DFT results

* tungsten-containing Σ = 13 (510)[001] symmetrical tilt boundary in body-centred cubic Mo, solute coverage of 1.32 nm⁻²: RPBE (remark: the same calculation in r2SCAN missed its lab check; the solute's site lies off the boundary plane) segregation energy from its most stable site in bulk Mo (negative if bound) (most stable site) 0.03 eV
* the aqueous conversion of [Hg(C2H3N3)(H2O)5]²⁺ (octahedral, singlet, ligand bound by 1 ring N, protonated at ring N) to [Hg(C2H3N3)(H2O)3]²⁺ (tetrahedral, singlet, ligand bound by 1 ring N, protonated at ring N), balanced by liquid water; ligand, in any protonation state: 1,2,4-triazole: PBE0-D3(BJ)/SMD//B3LYP-D4 with no outer waters (remark: not checked against measurements) standard Gibbs energy change at 25 °C -4.9 kJ/mol
* unsupported (-111) nanosheet comprising 6 cationic layers of m-HfO2 (P21/c), 2x1 slab supercell without adsorbates: LDA on r²SCAN+rVV10 geometries (remark: not checked against measurements) surface energy (mean of both faces) 1.40 J/m2, energy relative to the bulk monoclinic (P21/c) phase 316.3 meV per cation, magnitude of the difference between its faces' vacuum levels 0.00 eV
* amorphous Ga-Zn oxide (Ga:Zn = 5:1), O atom (neighbours Ga at 1.93 Å (which has 5 O), Ga at 1.93 Å (4 O), Ga at 2.00 Å (5 O); 2.69 Å from the defect) at an O vacancy holding one H (charge +1; as H on metal; the missing O was bonded to 3 Ga; nearest metals Ga at 1.8 Å, Ga at 2.2 Å, Ga at 2.4 Å, Ga at 3.3 Å and Ga at 3.5 Å): r2SCAN meta-GGA (remark: such values missed their lab check; a learned potential made the glass) quadrupole coupling C_Q of ¹⁷O 5.14 MHz, field-gradient asymmetry η 0.30
* methylated amorphous SiO2 as a model for SiOCH, with 2.8 Si–CH3 nm⁻² and 1.4 OH nm⁻², reaction OH* + MeSO3H → O3SMe* + H2O (MeSO3H = methanesulfonic acid), A = 1.45 nm² per cell: r²SCAN+rVV10 (remark: not checked against measurements; one patch of a glass that a learned potential made; the slab may have a lower form) reaction energy (from the separated reactants to the adsorbed products) -0.64 eV, reaction energy (from the separated reactants to the separated products) -0.25 eV, desorption energy of the gaseous product 0.39 eV
* reaction SiN(CH3)2* + H* → HN(CH3)2* + Si* on Mo/Si-terminated tetragonal MoSi2(110): optB88-vdW//rev-vdW-DF2 (remark: the same calculation in rev-vdW-DF2 missed its lab check) activation barrier from the separately adsorbed reactants 1.43 eV
* cubic Al (space group Fm-3m, #225), relaxed [100] tensile loading at a fixed hydrostatic pressure of −2 GPa, stress and strain measured from equilibrium at that pressure: r2SCAN meta-GGA (remark: past the first instability in r2SCAN) distance between the Al-Al neighbours that the load stretches most (at 20% tensile strain) 3.094 Å, distance between the Al-Al neighbours that the load stretches most (at 22.5% tensile strain) 3.132 Å, distance between the Al-Al neighbours that the load stretches most (at 25% tensile strain) 3.170 Å, distance between the Al-Al neighbours that the load stretches most (at 27.5% tensile strain) 3.209 Å, distance between the Al-Al neighbours that the load stretches most (at 30% tensile strain) 3.247 Å, distance between the Al-Al neighbours that the load stretches most (at 32.5% tensile strain) 3.287 Å
* cubic RhSi (space group P213, #198), substrate-free layer, 1.08 nm thick, parallel to the (111) plane, Rh-terminated upper face with the next Si layer 0.81 Å below the cut, dissimilar lower face, 16 atomic layers, I ∥ [1-21] at 300 K: PBEsol on rescaled r²SCAN geometries (remark: not checked against measurements) ballistic conductance per width (Fermi level shifted by -0.2 eV) 2.76 G₀/nm, ballistic conductance per width (Fermi level shifted by -0.1 eV) 3.30 G₀/nm, ballistic conductance per width (Fermi level shifted by +0.1 eV) 1.85 G₀/nm, ballistic conductance per width (Fermi level shifted by +0.2 eV) 1.24 G₀/nm
* HCN adsorbed on hydroxylated α-Al2O3(0001), with 15.3 bridging OH per nm², coverage 0.73 per nm², intact: rev-vdW-DF2//r²SCAN+rVV10 (remark: not checked against measurements) adsorption energy (negative if bound) -0.39 eV
* Cr(CO)6(ads) on clean Ru(0001), not dissociated, surface concentration 0.99E14 cm-2: vdW-DF2 (remark: the same calculation in r2SCAN+rVV10 missed its lab check; at best metastable, as a reacted form is lower in r2SCAN+rVV10) adsorption energy (negative if bound) -0.57 eV
* free-standing ZrO2 slab (parent phase: tetragonal P42/nmc, orientation: (001), cation layers: 6), orientation given for a 3.6 × 3.6 × 5.2 Å bulk cell, each surface carrying 1 adsorbed H2O per 26 Å²: r²SCAN+rVV10 (remark: not checked against measurements; the film left that phase as it relaxed, and what it became depends on the search) effective coordination number in cation layer 1 (counted from the surface, mean of both faces) 6.1, effective coordination number in cation layer 2 (counted from the surface, mean of both faces) 6.6, effective coordination number in cation layer 3 (counted from the surface, mean of both faces) 6.7
* hydroxylated anatase TiO2(001) slab with 4.7 terminally bound OH per nm² of surface, C atom (bonded to 2 H, C and S) of intact adsorbed EtSH, coverage 0.78 × 10¹⁴ cm⁻²: HSE06 ΔSCF on r²SCAN+rVV10 geometries (remark: its lab check passed, but had no case like this; the real surface's full reconstruction is left out) core-level C 1s binding energy (from the vacuum level of the adsorbate-free surface, calibrated to one measured line) 290.95 eV
* bare a-InGaZnO4, surface O atom (bonded to Ga, and to Si of the adsorbate; 0.5 Å below the adsorbate-free surface's top heavy atom) beside reacted Si2Cl6 (split into Cl5Si2 (on O and Zn) and Cl (on Ga)), coverage 0.86 × 10¹⁴ cm⁻²: r²SCAN ΔSCF on r²SCAN+rVV10 geometries (remark: its lab check passed, but had no case like this; one small patch, and a learned potential made the glass; other products may be lower) core-level O 1s binding energy (from the vacuum level of the adsorbate-free surface, calibrated to one measured line) 537.13 eV, core-level O 1s binding-energy shift (relative to the substrate's own line) 1.09 eV, initial-state part of the O 1s shift (relative to the substrate's own line) 0.34 eV, final-state (screening) part of the O 1s shift (relative to the substrate's own line) 0.75 eV
* clean NiAl(110), surface Al atom (bonded to 6 Ni and 4 Al, and to F of the adsorbate; 0.1 Å above the adsorbate-free surface's top heavy atom; one of 2 alike) beside reacted F2 (split into 2 × F (on Al)), coverage 1.08 × 10¹⁴ cm⁻²: PBEsol ΔSCF on r²SCAN+rVV10 geometries (remark: its lab check passed, but had no case like this; other products may be lower) core-level Al 2p3/2 binding-energy shift (relative to the substrate's own line) 0.50 eV
* Cu(111) with adsorbed SiI2CH3: rev-vdW-DF2 (remark: some starts fell apart, so it may be short-lived) net Bader charge on the adsorbate -0.24 e, work function change on adsorption (one adsorbate per 0.9 nm²) -0.48 eV, highest harmonic wavenumber of the adsorbate 2991 cm-1
* SiI2N(C(CH3)(NCH(CH3)2))(CH(CH3)2) adsorbed on Co/Si-terminated CoSi(100): rev-vdW-DF2 (remark: this method missed its lab check; some starts fell apart, so it may be short-lived) formation energy (against CH4(g), NH3(g), SiH4(g), HI(g) and H2(g)) 2.10 eV
* gas-phase dissociative ionization e⁻ + Htfac → CF3C(OH)CHC(O)CH2 + H⁺ + 2 e⁻, parent molecule: trifluoroacetylacetone (enol): r²SCAN-D4//ωB97X-D3(BJ) thermochemical threshold energy at 0 K 17.45 eV
* a free-standing (0001) film of 4 cation layers cut from wurtzite (P63mc) GaN, bare, faces named by its polarization as cut: r²SCAN+rVV10 (remark: not checked against measurements; the film left that phase as it relaxed, and what it became depends on the search) effective coordination number in cation layer 1 (counted from the polarization's positive face) 3.0, effective coordination number in cation layer 2 (counted from the polarization's positive face) 3.0, effective coordination number in cation layer 3 (counted from the polarization's positive face) 3.0, effective coordination number in cation layer 4 (counted from the polarization's positive face) 3.0
* gas-phase electron-impact dissociative ionization e + GeCl3Br → GeCl3⁺ + Br + 2e: PBE0-D3(BJ)//ωB97X-D3(BJ) (remark: not checked against measurements) thermochemical threshold energy at 0 K 11.68 eV
* the reaction SiF2I* → SiF2* + I* on Si/Ti-terminated C54-TiSi2(131) (axes a < b < c): harmonic transition-state theory on RPBE//rev-vdW-DF2 log10 of the forward rate constant in s⁻¹ (200 °C) 12.1, log10 of the forward rate constant in s⁻¹ (300 °C) 12.2, log10 of the forward rate constant in s⁻¹ (400 °C) 12.3, log10 of the backward rate constant in s⁻¹ (300 °C, per site at unit coverages) 7.5
* interstitial O in amorphous Ga-Zn-O with an Ga/Zn atomic ratio of 2/1, site where the 0 charge state forms a peroxide anion, each O coordinated to two Ga, at 2.06 and 2.22 Å for one O and 1.95 and 2.08 Å for the other: HSE06 hybrid DFT (remark: a learned potential made the glass; not checked against measurements, and a related check on crystals missed; a single hole may be bound too weakly; one site in one model) transition level below conduction band (0/-1) 1.24 eV, transition level below conduction band (-1/-2) 1.57 eV, transition level above valence band (0/-1) 1.65 eV, transition level above valence band (-1/-2) 1.32 eV
* gas-phase dissociative electron attachment e⁻ + GeEt3Cl → GeEt3 + Cl⁻: B2GP-PLYP-D3(BJ)//ωB97X-D3(BJ) (remark: not checked against measurements) thermochemical threshold energy at 0 K 1.00 eV
* C54 TiGe2 (space group Fddd), with a the shortest axis and c the longest: r²SCAN + Boltzmann transport (remark: this method missed its lab check) phonon-limited resistivity at 295 K (along a) 12.7 μΩ cm, phonon-limited resistivity at 295 K (along b) 15.3 μΩ cm, phonon-limited resistivity at 295 K (along c) 13.4 μΩ cm, phonon-limited resistivity at 295 K (averaged over directions) 13.7 μΩ cm
* gas-phase electron-impact dissociative ionization e + CH2FCN → CHFCN⁺ + H + 2e, parent molecule: fluoroacetonitrile: B2GP-PLYP-D3(BJ)//ωB97X-D3(BJ) (remark: this method's mean absolute error is over its lab check's limit) thermochemical threshold energy at 0 K 13.64 eV
* pristine iridium (111) substrate, C atom (bonded to 2 H and 2 C) of intact adsorbed EtCOOH, coverage 0.98 × 10¹⁴ cm⁻²: r²SCAN ΔSCF on r²SCAN+rVV10 geometries (remark: not checked against measurements) initial-state part of the C 1s shift (relative to C bonded to 2 H and 2 C in gaseous EtCOOH, after adding the adsorbate-free surface's work function) 1.35 eV
* Ni vacancy on Si-terminated fluorite NiSi2(111), most stable termination, unreconstructed: r²SCAN + transition-state theory with r²SCAN vibrations (remark: this method missed its lab check on pure metals' adatoms; which defect holds an off-stoichiometry is unsure; a lower path may exist; a lower form of the defect may exist; this ideal face wouldn't be stable in equilibrium) log10 of the surface mass-transport diffusivity δD in cm³/s at 100 °C (stoichiometric crystal) -43.0, log10 of the surface mass-transport diffusivity δD in cm³/s at 300 °C (stoichiometric crystal) -31.0, log10 of the surface mass-transport diffusivity δD in cm³/s at 400 °C (stoichiometric crystal) -27.6
* O vacancy in amorphous In–Ga–Zn–O with a cation ratio In:Ga:Zn of 10:1:1, model 4 (177 atoms/cell): HSE06 hybrid DFT (remark: a learned potential made the glass; not checked against measurements; the RPA puts such levels lower in energy; the neutral vacancy may ionise in a larger cell) transition level below conduction band (+2/0, between each charge's most stable site) -0.64 eV
* the gas-phase dissociative electron attachment e⁻ + MoO2Cl(OMe) → MoOCl(OMe)⁻ + O: PBE0-D3(BJ)//ωB97X-D3(BJ) (remark: not checked against measurements) thermochemical threshold energy at 0 K 4.74 eV
* otherwise Cl-covered Si(001)-2×1, reaction B2H6(g) → BH3* + BH3(g) (dissociative adsorption) at the two atoms of one dimer (bare Si and bare Si), 2.36 nm² cell: RPBE//r²SCAN+rVV10 (remark: not checked against measurements) adsorption energy before reaction (negative if bound) 0.08 eV, reaction energy (from the separated reactants to the separated products) 0.25 eV
* MoF2Cl3⁻ formation by electron attachment to gas-phase MoF2Cl4 with loss of a neutral chlorine atom: PBE0-D3(BJ)//ωB97X-D3(BJ) (remark: not checked against measurements) thermochemical threshold energy at 0 K -2.40 eV
* single gas-phase pair of neutral Mn and Kr atoms, lowest-energy electronic state found: scalar-relativistic r²SCAN energy of the next electron configuration found above the lowest (1 Å apart) 0.52 eV, energy of the next electron configuration found above the lowest (1.1 Å apart) 0.62 eV, energy of the next electron configuration found above the lowest (1.2 Å apart) 0.67 eV, energy of the next electron configuration found above the lowest (1.3 Å apart) 0.53 eV, energy of the next electron configuration found above the lowest (1.4 Å apart) 0.30 eV, energy of the next electron configuration found above the lowest (1.5 Å apart) 0.17 eV
* elementary step Al(C2H5)I2* → AlI2* + C2H5* on Al3Sc(111) with mixed Al/Sc termination: harmonic transition-state theory on RPBE//rev-vdW-DF2 log10 of the forward rate constant in s⁻¹ (200 °C) -0.2, log10 of the forward rate constant in s⁻¹ (300 °C) 2.0, log10 of the forward rate constant in s⁻¹ (400 °C) 3.6, log10 of the backward rate constant in s⁻¹ (300 °C, per site at unit coverages) 7.3, log10 of the reaction probability per collision from the gas (300 °C) -6.7